Calculated properties

1. amorphous HfO2 with 6.7 OH per 100 Å² of surface, reaction [C6H6N]* + ZrCl4 → Cl* + [C6H6N]ZrCl3 at a full inhibitor layer of aniline (bound by aniline + OH* → C6H6N* + H2O; 4.2 per nm²), less one molecule per cell,, 1.19 nm² cell: ωB97M-V//r2SCAN+rVV10 (remark: not checked against measurements; one patch of a glass that a learned potential made) reaction energy from the separated reactants to the separated products 0.19 eV
2. bare tungsten(110), reaction C5H14NSi* → CH2* + C4H12NSi* at a full inhibitor layer of (dimethylamino)trimethylsilane (bound by SiMe3(NMe2) → SiC5H14N* + ½ H2; 2.0 per nm²), 1.48 nm² cell: transition-state theory on rev-vdW-DF2//r2SCAN+rVV10 (remark: r2SCAN+rVV10 missed its lab check on layers' densities and losses; the products may lie far above their lowest places; with estimated vibrations) log10 kr (reverse reaction, kr in s⁻¹) at 250 °C 9.2
3. TiN(100) (clean surface), reaction [C5H8N]* + Ru(tmm)(CO)3 → [C5H8N]Ru(tmm)(CO)2* + CO (Ru(tmm)(CO)3 = tricarbonyl(trimethylenemethane)ruthenium) at a full inhibitor layer of pentanenitrile (bound by BuCN → C5H8N* + ½ H2; 2.8 per nm²), less one molecule per cell,, 1.78 nm² cell: rev-vdW-DF2//r2SCAN+rVV10 (remark: not checked against measurements; a higher saddle may lie on the way; an unconfirmed saddle) TS energy relative to separated reactants 1.14 eV, reaction barrier from the adsorbed state 2.06 eV
4. amorphous SiO2 with 4.1 OH per 100 Å² of surface, H2 adsorbed on a full inhibitor layer of butyl(dimethylamino)dimethylsilane (bound by SiMe2(nBu)(NMe2) + H* → SiC6H15* + C2H7N; 2.1 per nm²), 1.45 nm² cell, gas at 10 Pa: transition-state theory on r2SCAN+rVV10 (remark: this method missed its lab check on layers' densities and losses; one patch of a glass that a learned potential made; the slab has a lower form) log10 of the equilibrium fractional coverage by the intact molecule at 250 °C, ignoring reactions -9.5
5. bare ruthenium(0001), reaction Hf(NMe2)4 → C8H23HfN4* + H* (by C-H scission; Hf(NMe2)4 = tetrakis(dimethylamido)hafnium) at a full inhibitor layer of 1-hexene (bound by BuCHCH2 → C6H11* + ½ H2; 4.4 per nm²), less one molecule per cell,, 1.57 nm² cell: r2SCAN+rVV10 interatomic distance between the reacting carbon and hydrogen atoms at the transition state 1.62 angstrom, interatomic distance between the reacting hydrogen and ruthenium atoms at the transition state 1.72 angstrom, interatomic distance between the reacting carbon and ruthenium atoms at the transition state 2.36 angstrom
6. bare copper(111), reaction C8H17S* + H2 → OctSH + H* at a full inhibitor layer of 1-octanethiol (bound by OctSH → C8H17S* + ½ H2; 6.1 per nm²), 1.48 nm² cell: optB88-vdW//r2SCAN+rVV10 (remark: r2SCAN+rVV10 missed its lab check on layers' densities and losses; a higher saddle may lie on the way) TS energy relative to separated reactants 1.24 eV, largest on-path barrier, referenced to a local minimum along the path 0.87 eV